Simulation summary

## Zn4InAlO7 (space group P63/mmc)
MACE-MPA-0 (machine-learned potential) results
remark: without LO-TO splitting
highest optical phonon frequency at Γ: 603 cm^-1

## CdSiN2 (space group I-42d)
HSE06+BSE results
refractive index at λ = 589 nm from the Bethe–Salpeter equation: 2.383

## Sn7S2Se2Te3 (space group R-3m), -2.4% (0001) biaxial strain
r2SCAN results
relative change in the (0001) interplanar spacing: 2.680 %

## Co3CuAl4 (space group P4/mmm), +2.4% uniaxial strain along [100], other dimensions held
OFR2 results
density of states within about 0.2 eV of the Fermi energy: 0.433 states/eV per atom